Calculated properties

PBEsol+DMFT predicts that Ti4Ta3NbC8 (P-1) has a largest lasting moment of a d shell in the paramagnet of 0.054 μB and a largest instantaneous moment of a d shell of 1.645 μB.
GGA-PBEsol predicts that lead substituting for bismuth (6-fold site) in pilsenite (Bi4Te3) (R-3m) (sublattice concentration 1/16) has a substitution energy of -0.2 eV.
r²SCAN gives a neutral Mg-on-Zr antisite (next to 12 Zr) in MgZr3 (P4/mmm) (36-atom cell) a mean outward shift of the defect site's first shell of neighbours of -0.012 Å and a largest shift of a host atom of 0.030 Å.
GGA-PBEsol predicts that HfMnO4 (P2/c) (remark: not the ground state) has a calculated widest gap near the Fermi level of 0.688 eV and a calculated gap between filled and empty levels of 0.688 eV.
r2SCAN+D3(BJ) gives HfSe5 (Cmcm) a lattice constant a of 3.675 Å, a lattice constant b of 13.71 Å, a lattice constant c of 12.31 Å, a density of 6.141 g/cm³, a mean distance to the nearest neighbour of 2.536 Å and a mean spacing of the layers of 6.853 Å.
HISS predicts that TaNiSi (10-10) (P-62m) (5.3 Å thick film) has a density of states within about 0.2 eV of the Fermi level of 0.471 states/eV per atom.
r²SCAN gives the (001) surface of Ta8Au (I4/mmm) (5.1 Å film) a work function of 3.7 eV.
GGA-PBEsol gives Fe3Ir (Fm-3m) a volume of 12 Å³ per atom.
MVS gives NaAgZnCdIn2S6 (Pm) a hole mass (harmonic mean over directions) of 0.739 m_e.
rVV10 gives a neutral missing nitrogen atom in SrTaNO2 (I4cm) (vs. pure elements, 40 atoms/cell) (remark: doubtful: it includes the strain energy of another functional's geometry) a formation energy of 3.4 eV.
HSE predicts that Pd8Al2Sb (C2/m) has a calculated band gap of 0.0 eV.
GGA-PBEsol gives a slab model of the (001) surface of IrSbAs (thickness ≈ 9 Å, indices referred to the ordered cell) a lattice constant a of 6.318 Å, a lattice constant b of 6.352 Å, a mean distance to the nearest neighbour of 2.451 Å and a height between the outermost atoms of 6.968 Å.
r2SCAN0 gives In5Ga3NAs7 (R3) (remark: doubtful: the run may have ended in a false, metastable or unconverged electronic or spin state) a calculated band gap of 0.6 eV.
HSEsol predicts that Cs2ThCl6 (111) (Fm-3m) (18.5 Å thick film) has a calculated smallest direct gap of 6.545 eV.
r2SCAN+D3(BJ) gives a sheet of YSiTe3 (P-31m) (3 layers) an electron affinity of 4.7 eV.
GGA-PBEsol predicts that ordered Ba0.25Ca0.75MgBi2 (I4mm) has an energy of mixing from BaMgBi2 and CaMgBi2 in the P4/nmm structure of 9.371 meV/atom.
HSE12s predicts that MgPt9Al2 (P4/mmm) has a density of states within about 0.4 eV of the Fermi level of 0.529 states/eV per atom.
r²SCAN gives Mn8Ge (I4/mmm) a volume of 11 Å³ per atom.
HSE gives a neutral molybdenum-on-selenium antisite (site 4 of 6) in NbMo3Se6Te2 (P3m1) (vs. pure elements, 36 atoms/cell) (remark: doubtful: it includes the strain energy of another functional's geometry) a formation energy of 3.6 eV.
GGA-PBEsol predicts that nickel substituting for ruthenium in BaLaRu2Ge2 (P4mm) (sublattice concentration 1/8) has a density of states within about 0.4 eV of the Fermi level of 0.677 states/eV per atom.
GGA-PBEsol gives BaSrIrBiO6 (P1) a density of states within about 0.4 eV of the Fermi level of 0.478 states/eV per atom, a spin polarisation near the Fermi level of -31.03 %, a shear modulus (Hill average) of 38.29 GPa, a Young's modulus (Hill average) of 104.5 GPa, a highest zone-centre vibration of the computed cell of 648.1 cm⁻¹ and a largest spin moment on one atom of 0.739 μB.
GGA-PBEsol predicts that zirconium substituting for zinc in chalcopyrite ZnSnP2 (I-42d) (sublattice concentration 1/10) has a net spin moment of the cell of 1.922 μB and a largest spin moment on one atom of 0.564 μB.
GGA-PBEsol gives YZnGa3 (100) (I4mm) (8.3 Å thick film) a surface energy of 0.9 J/m².
r2SCAN+rVV10+SOC gives niobium substituting for copper in Ba2CuO3 (Immm) (sublattice concentration 1/5) a density of states within about 0.4 eV of the Fermi level of 0.156 states/eV per atom.
LDA gives Ru2RhNi2Al5 (P4mm) a density of states within about 0.4 eV of the Fermi level of 0.464 states/eV per atom.
rVV10 gives arsenic substituting for selenium (site 1 of 3) in ordered GaSe0.375S0.625 (P1) (sublattice concentration 1/6) (remark: doubtful) a substitution energy of 1.6 eV.
HSE predicts that CaMg2CdTe2Se2 (I4/mmm) (remark: doubtful: the cell and its end members may not have kept one structure) has an energy of mixing from CaMg2CdSe4 and CaMg2CdTe4 in the I4/mmm structure of 24.77 meV/atom.
PET-OMat-S (machine-learned potential) gives Hf3RuPd2 (P4/mmm) a shear modulus (Hill average) of 43.80 GPa, a Young's modulus (Hill average) of 120.3 GPa, an elastic constant C11 of 213.0 GPa, an elastic constant C12 of 135.7 GPa, an elastic constant C13 of 132.1 GPa and an elastic constant C33 of 204.4 GPa.
SOGGA predicts that TiSn2TaSe6S2 (Pm) has a density of states within about 0.4 eV of the Fermi level of 0.291 states/eV per atom.
HSE predicts that indium substituting for copper in chalcopyrite-type CuPN2 (25% In doping) has a lattice constant a of 4.757 Å, a lattice constant c of 7.489 Å, a mean distance from the doped site to its 4 nearest neighbours of 2.433 Å and a change in volume per atom of 10.63 %.
PET-OMat-S (machine-learned potential) predicts that PbMn2Cl6 (P-31m) has a lowest optical phonon at the zone centre (negative if imaginary) of 45.86 cm⁻¹.
HSE06+D3 gives MoSSe (Pmmn) a volume of 19 Å³ per atom.